Formula & Case & Theory & Remark & Result \\
\hline
interstitial chlorine in amorphous InGaZnO4 & site where it relaxes to chloride at q = -1, with a Cl–Zn bond of 2.35 Å and a Cl–In bond of 2.49 Å, Fermi level at the CBM, referenced to ½Cl2 & HSE & a learned potential made the glass; not checked against measurements; one site in one model & formation energy in charge state -1 -1.02 eV \\
Ir(111) with adsorbed SiSiSi & - & r²SCAN+rVV10//rev-vdW-DF2 & the same calculation in rev-vdW-DF2 missed its lab check; an adsorbate's atoms are at most weakly bonded to each other; some starts fell apart, so it may be short-lived & ΔE_form (ref. SiH4(g) and H2(g)) -4.72 eV \\
adsorption system BOC(CF3)(CHC(CF3)(O)) on rhodium (111) & - & RPBE//rev-vdW-DF2 & the same calculation in rev-vdW-DF2 missed its lab check & formation energy relative to BH3(g), H2O(g), CH4(g), HF(g) and H2(g) 9.91 eV \\
adsorbed NH2 on Mo(110) with preadsorbed CH2CHCH2 at 2.7 per nm² & slab cell with a surface area of 1.12 nm² & RPBE//rev-vdW-DF2 & the same calculation in rev-vdW-DF2 missed its lab check on clean surfaces & ΔE_form (ref. NH3(g) and H2(g)) -0.54 eV; shift in adsorption energy vs. the clean surface (positive if weaker) 0.20 eV \\
Ru(0001) with adsorbed Ru(C2H4)F4 & - & rev-vdW-DF2 & this method missed its lab check; some starts fell apart, so it may be short-lived & E_f (vs. Ru(s), CH4(g), HF(g), H2(g)) 1.18 eV \\
surface-bound Al(C2H5)F on aluminum-terminated Al3Ta(110) & - & r²SCAN+rVV10//rev-vdW-DF2 & the same calculation in rev-vdW-DF2 missed its lab check & E_f (vs. Al(s), CH4(g), HF(g), H2(g)) -1.01 eV \\